Y3ScCu4Ge2Si2 in Cmc21; r2SCAN+rVV10; bulk modulus 95 GPa
Ra2Sr2Ag2PbBi2Te6 in R-3m, no. 166; r2SCAN+rVV10; bulk modulus 38 GPa
mercury(II) metavanadate in Pbcn, no. 60; r2SCAN+rVV10; bulk modulus 135 GPa
chromium selenide bromide in F-43m, no. 216; r2SCAN+rVV10; bulk modulus 35 GPa
LiMg2CoMn2O8 in P43212; r2SCAN+U; bulk modulus 160 GPa
AgAlI4 in I-4; r2SCAN; bulk modulus 8 GPa
ThFeCH in P42/mmc; r2SCAN; bulk modulus 146 GPa
Ba4Mn2TaSbO11F in Cmc21, no. 36; r2SCAN; bulk modulus 114 GPa
SrNd2Cu2O6 in I4/mmm, no. 139; r2SCAN; bulk modulus 146 GPa
Ti4Nb2Mn6Ge in R-3m, no. 166; r2SCAN; bulk modulus 104 GPa
MnFeIn2O6 in Ibca, no. 73; r2SCAN+U; bulk modulus 172 GPa
ScMnSi in Pnma, no. 62; r2SCAN; bulk modulus 91 GPa
tistarite (titanium(III) oxide); r2SCAN; bulk modulus 231 GPa [experiment: bulk modulus 207.63 GPa (α-Al2O3 type, 296 K, adiabatic, Hill average of single-crystal constants, ultrasonic pulse)]
VPdSi in Pnma, no. 62; r2SCAN; bulk modulus 160 GPa
Li2BeO2 in Ibam; r2SCAN; bulk modulus 113 GPa
Y3TiPd4Sb4 in P-43m, no. 215; r2SCAN; bulk modulus 98 GPa